the reaction Al(acac)I* → AlI* + acac* on Al/Cu-terminated η2-CuAl(001) (axes b < c < a), acac: acetylacetonate by rev-vdW-DF2 (remark: this method missed its lab check) -> energy barrier for the surface reaction from the adsorbed initial state 1.64 eV
boron nitride (No. 186), WZ phase by r2SCAN meta-GGA -> net Bader charge of B on the site with 4 N nearest neighbors 2.25 e, net Bader charge of N on the site with 4 B nearest neighbors -2.25 e
O at an interstitial site in amorphous In-Ga-Zn oxide (In:Ga:Zn = 10:1:1 at. ratio), site hosting a peroxo group at defect charge 0, each O bound to two In (2.17, 2.21 Å for one and 2.16, 2.24 Å for the other), Fermi level at the bottom of the conduction band, with respect to 1/2 O2 by DD-PBE0 (remark: a learned potential made the glass; not checked against measurements, and a related check on crystals missed; one site in one model) -> formation energy at charge -2 -0.59 eV
Ni3Sn4 (No. 12), monocrystalline with (100) top facet, current flow in the plane of that facet and normal to [010], zero surface specularity by r2SCAN + a Boltzmann size-effect model (remark: not checked against measurements; its bulk resistivity comes from a calculation that missed its lab check) -> electrical resistivity at T = 295 K for a square cross-section interconnect line with 5 nm width 33.8 μΩ·cm, electrical resistivity at T = 295 K for a square cross-section interconnect line with 10 nm width 24.4 μΩ·cm, electrical resistivity at T = 295 K for a square cross-section interconnect line with 20 nm width 19.4 μΩ·cm
Al3Y (No. 194), C-vacancy pair (C_i–Vac_Al) by r2SCAN + defect scattering theory (remark: not checked against measurements; probably only metastable against splitting into two defects; another form has nearly the same energy) -> Δρ_0,avg/c in the dilute limit 34.7 μΩ cm per at.%, specific residual resistivity along the a axis (dilute limit) 42.1 μΩ cm per at.%, residual resistivity increase per at.% of defects along [001], dilute limit 19.9 μΩ cm per at.%
monoclinic zirconia (No. 14), Sc-Ti pair (Sc_Zr–Ti_Zr), charge 0, spin 1/2, about C1 symmetry, nucleus: O with 2 Zr at 2.18 to 2.26 Å and 1 Sc at 2.19 Å, with the most spin by HSE06 hybrid DFT (remark: a lower, rearranged state exists) -> atomic p spin population ρ_p (PAW sphere) 0.656 electrons
interstitial N at the coincidence interface of Si-terminated CoSi2(111) with bcc Ta(110), one solute atom per 1.22 nm², matched at 5:8 surface cells, rotated by 24.7°, Ta strained by 0.5% and -1.5% by RPBE (remark: not checked against measurements; an idealized interface, with no sites tried inside the Ta) -> segregation energy from its most stable form, which pushes one Co off its site into an interstice, in bulk CoSi2 (negative if bound) (most stable site) -3.38 eV
β-Si3N4(0001) functionalized with NH2 at 6.0/nm² and NH at 6.0/nm², band of the symmetric N-H stretch of weakly hydrogen-bonded NH2 bonded to Hf and Si (2 modes per cell) at the reacting site after the step N-HfCl3* + N2H4 → N-HfCl2(NHNH2)* + HCl (earlier: HfCl4 binds at N-H and loses Cl as HCl), cell area 1.5 nm² by rev-vdW-DF2 (remark: such values missed their lab check in r2SCAN+rVV10; the product may have lower forms) -> intensity-weighted average harmonic wavenumber 3326 1/cm
thermally activated atomic layer deposition of Ni2Si via a Ni(PF3)4–SiH3Cl pulse sequence on (100)-oriented, nickel-terminated δ-Ni2Si (unit cell with b < a < c), doses: 10 Pa for 2 s then 100 Pa for 10 s, with 5 s purges by a mean-field microkinetic model on rev-vdW-DF2 (worse than guessing on published processes) (remark: this model missed its lab check; growth from the precursor alone may be false; saturation is unsure, as dense layers rebuild the surface; unlimited, CVD-like growth from an endless supply of gas, off the film's composition, with solid SiP favoured; not yet steady) -> net Ni deposition per ALD cycle at 300 °C 0.48 atoms/nm², net Si deposition per ALD cycle at 300 °C 0.96 atoms/nm², net Ni deposition per ALD cycle at 400 °C 0.49 atoms/nm², net Si deposition per ALD cycle at 400 °C 0.99 atoms/nm²
gaseous Mg(iPr-amd), name: (N,N'-diisopropylacetamidinato)magnesium by binary-encounter-Bethe (BEB) theory on Hartree-Fock orbitals with an ωB97M-V threshold (remark: this method missed its lab check) -> maximum total electron ionization cross section σ_max 27.1 Å²
titanium diboride (No. 191), vanadium substituting for Ti by PBEsol on r2SCAN geometries (remark: not checked against measurements; may not be converged with the cell's size) -> V impurity formation energy, referenced to bulk V and bulk Ti 1.02 eV
uncovered (111) face of palladium, C atom (in C3H9Si; bonded to 3 H and Si; one of 3 alike) of reacted SiHMe3 (split into C3H9Si (on Pd) and H (on Pd)), coverage = 0.95/nm2 by r2SCAN ΔSCF on r2SCAN+rVV10 geometries (remark: not checked against measurements; other products may be lower) -> core-level C 1s binding-energy shift (relative to C bonded to 3 H and Si in gaseous SiHMe3, after adding the adsorbate-free surface's work function) -1.47 eV, initial-state part of the C 1s shift (relative to C bonded to 3 H and Si in gaseous SiHMe3, after adding the adsorbate-free surface's work function) 0.82 eV, final-state (screening) part of the C 1s shift (relative to C bonded to 3 H and Si in gaseous SiHMe3, after adding the adsorbate-free surface's work function) -2.29 eV
bare Ni(111), ordered monolayer of the alcohol C8H18O (R-OH → RO* + ½ H2, R = octyl) by rev-vdW-DF2 (remark: not checked against measurements; a small difference, which magnifies errors) -> ΔE per added molecule (3.85 → 4.81 molecules/nm², ΔE < 0 favorable) -1.0 eV, ΔE per added molecule (4.81 → 5.50 molecules/nm², ΔE < 0 favorable) 0.0 eV
a-In–Ga–Zn–O with cation ratio In:Ga:Zn = 3:1:2, Zn atom (bonded to 4 O; 3.00 Å from the defect) at an O vacancy with one H 2.3 Å away (charge -1; as H on metal; the missing O was bonded to 3 In and 1 Ga; the metals nearest to the vacant site are Ga at 1.8 Å, In at 2.1 Å, In at 2.3 Å, In at 2.7 Å and Zn at 3.0 Å) by r2SCAN meta-GGA (remark: such values missed their lab check; a learned potential made the glass; the structure isn't a minimum in HSE06; it may ionize in a larger cell; metals trap two of the electrons, and in HSE06 such forms are almost never as stable as charge +1) -> QCC C_Q for Zn-67 27.5 MHz, η (EFG) 0.55
aqueous Si–Si bond cleavage in SiF3-SiH3 (a cluster model of silicon) by H2O with the assistance of H3PO4, associative attack at 1 molar etchant, with 3 more water molecules included explicitly by ωB97M-V/SMD//B3LYP-D4 (remark: this method missed its lab check) -> electronic energy of the entrance-channel complex relative to the separated-reactant asymptote -37.9 kJ/mol, electronic energy change from the isolated reactants to the first TS (silicon–oxygen bond formation and 2 hydrogen transfers) -0.4 kJ/mol, electronic energy of INT (adduct) relative to infinitely separated reactants -32.4 kJ/mol, electronic energy of the second transition state relative to the separated reactants, Si-Si breaks and 2 H transfers 59.9 kJ/mol, product complex (PC) electronic energy relative to infinitely separated reactants -143.0 kJ/mol
clean C54-TiSi2(001) slab, Ge atom (bonded to 2 Si of the surface) of reacted GeCl4 (split into Ge (on Si) and 4 × Cl (on Ti)), coverage = 0.64/nm2 by PBEsol ΔSCF on r2SCAN+rVV10 geometries (remark: not checked against measurements; the thin slab distorts; the surface is metastable, as it has a lower form; a 3p hole stands in for the 3d one; other products may be lower) -> XPS chemical shift of Ge 3d5/2 vs. Ge bonded to 4 Cl in GeCl4(g) (adsorbate-free surface work function added) -6.29 eV
alpha-quartz SiO2 (P3221), C on Si's site next to Zr on Si's site, charge -1, spin 1/2, about C1 symmetry, nucleus: O with 1 C at 1.37 Å and 1 Si at 1.62 Å, 1.37 Å from the atom with the most spin by HSE06 hybrid DFT (remark: a lower, rearranged state exists) -> ¹⁷O HFC principal value A_ii (lowest in magnitude) 9.73 MHz, ¹⁷O HFC principal value A_ii (second largest in magnitude) 10.4 MHz, oxygen-17 hyperfine interaction tensor eigenvalue farthest from zero -35.6 MHz, core contribution to the ¹⁷O Fermi contact term 10.8 MHz
interstitial H near the interface of amorphous SiO2 on monolayer MoS2, 0.4 Å into the monolayer MoS2 from interface 2, bonded to 1 O at charge +1, bonded to 1 S at charge -1, Fermi level at the VBM of monolayer MoS2, against H2 molecules by HSE06+D3(BJ) (remark: one site in one model; its depth differs with its charge; not checked against measurements) -> formation energy of the defect with charge q = +1 -0.11 eV
amorphous InGaO_x (In/Ga = 2/1), O atom (bonded to 2 In and 1 Ga; 3.71 Å from the defect) at interstitial H (charge -1; as a hydroxyl; nearest metals Ga at 2.4 Å, In at 2.5 Å, In at 2.7 Å, In at 2.7 Å and In at 2.8 Å) by LAK on r2SCAN geometries (remark: such values missed their lab check; a learned potential made the glass; metals trap two of the electrons, and in HSE06 such forms are almost never as stable as charge +1) -> electric quadrupole coupling constant C_Q of the O-17 nucleus -4.12 MHz
Zn 2-atom cluster on dimerized Si(100)-(2×1) carrying a single H on every dimer atom, unreacted with the surface by r2SCAN+rVV10 (remark: this method missed its lab check) -> flat-lying to heaped or upright conversion energy 0.13 eV
Ge-doped monoclinic Hf0.25Zr0.75O2 (P21/c) with 3.12% of cation sites substituted, stress-free, Zr24Hf7GeO64 SQS supercell, one configuration by HSE06 on r2SCAN+rVV10 geometries (remark: not checked against measurements) -> total energy difference with respect to the polar Pca2_1 polymorph -61.2 meV per formula unit
an O vacancy holding one H in amorphous In2O3 (in cells of 150 atoms), mean over sites, Fermi level at the conduction band minimum, against ½O2 and ½H2 by HSE06 (relaxed in HSE06) (remark: a learned potential made the glass; not checked against measurements) -> formation energy at charge +1 2.30 eV
amorphous InZnO_x (In/Zn = 1/2), Zn atom (bonded to 4 O; 2.38 Å from the defect) at interstitial H (charge -1; as a hydroxyl; nearest metals Zn at 2.4 Å, Zn at 2.5 Å, In at 2.9 Å, Zn at 3.0 Å and In at 3.1 Å) by LAK on r2SCAN geometries (remark: such values missed their lab check; a learned potential made the glass; it may ionize in a larger cell; metals trap two of the electrons, and in HSE06 such forms are almost never as stable as charge +1; includes a lasting rearrangement of the glass; the sign means little, as η is near 1) -> QCC C_Q for Zn-67 19.1 MHz
Ruddlesden–Popper (RP) compound Ba5Ti4O13, stress-free, space group Fmm2, the ideal Ruddlesden-Popper cell's axes a ≤ b by DFT (PBEsol) (remark: the same calculation in PBEsol on the r2SCAN+rVV10 structure missed its lab check) -> clamped-ion permittivity ε_∞,a 5.69, high-frequency dielectric constant along b 5.69, ε_∞ along c 5.79
homogeneous gas reaction Si(OCH3)4 + NH2 → Si(OCH2)(OCH3)3 + NH3 (abstraction route) by ωB97M-V//ωB97X-D3(BJ) (remark: this method missed its lab check on activation energies) -> ΔH‡(298 K) relative to separated reactants on the doublet surface 23.0 kJ/mol
wurtzite gallium nitride (No. 186), Mn-vacancy pair (Mn_Ga–Vac_Ga), charge +2, spin 5/2, about Cs symmetry, nucleus: N with 3 Ga at 1.93 Å, 3.89 Å from the atom with the most spin, mean of 2 alike by PBEsol on HSE06 geometries (remark: a state with opposed spins is lower; the ground state is unsure; not a gapped ground state in this method) -> isotropic ¹⁴N hfcc 4.84 MHz, ¹⁴N anisotropic hyperfine constant b (A∥ = a + 2b) 6.25 MHz, ¹⁴N nuclear quadrupole coupling constant 3.00 MHz, Voronoi atomic spin population ρ 0.715 electrons
a-InGaZnO4 at a low density of 5.53 g/cm³, O atom (neighbours Ga at 1.84 Å (which has 4 O), Zn at 1.89 Å (4 O), Zn at 1.95 Å (4 O)), no defects, quench #8, broadening = 1 eV, energy calibrated to expt. ZnO peak by r2SCAN with a full core hole (remark: not checked against measurements; a learned potential made the glass) -> X-ray absorption cross-section σ at O K-edge peak 1 of 2 1.31 Mb, O K-edge XANES peak height (absolute cross section, 2nd of 2 peaks) 0.40 Mb
wurtzite aluminum nitride, Si-vacancy pair (Si_Al–Vac_N), charge -1, spin 1/2, about Cs symmetry, nucleus: Al with 3 N at 1.93 to 1.95 Å, 2.71 Å from the atom with the most spin, mean of 2 alike by r2SCAN on HSE06 geometries -> Voronoi atomic spin population ρ 0.163 electrons
bare TiO2 anatase (101) surface, N atom (bonded to 2 C and Si) of intact adsorbed SiH3(NiPr2), coverage = 0.86/nm2 by r2SCAN on r2SCAN+rVV10 geometries -> Bader atomic charge q(N) in the electronic ground state -1.57 e, final-state partial charge on N from Bader analysis, including the charge of the core hole -1.34 e, Bader electron gain ΔN of the adsorbate in response to core ionization (overestimates the transferred charge) 0.09
SiF3-N(SiH3)2 + H2O reaction in aqueous solution (Si–N cleavage, silicon nitride cluster model), +6 explicit H2O, pure H2O, associative, not the lowest path found by LC-ωPBE-D3(BJ)/SMD//B3LYP-D4 (remark: this method missed its lab check; ωB97M-V's Si-N barriers are far below those from measured etch rates) -> maximum Gibbs energy rise from the reactants or any minimum to a later transition state at 25 °C 40.7 kJ/mol
the gas-phase dissociative ionization e⁻ + V(NtBu)I3 → VI3 + NtBu⁺ (rearranged) + 2 e⁻ by B2GP-PLYP-D3(BJ)//ωB97X-D3(BJ) (remark: not checked against measurements; the double hybrid and the other functionals disagree; an electronic state is unsure) -> 0 K thermochemical limit for the reaction 11.81 eV
decomposition of surface-bound CH3OH to surface-bound CH3O and H on Mo(110) with 8.9 coadsorbed Cl atoms per nm², surface cell area 1.12 nm² by rev-vdW-DF2 (remark: this method missed its lab check on clean surfaces' barriers; the layer rearranges into a higher form than its reference, and a lower one may exist) -> reverse barrier referenced to the products adsorbed separately 1.51 eV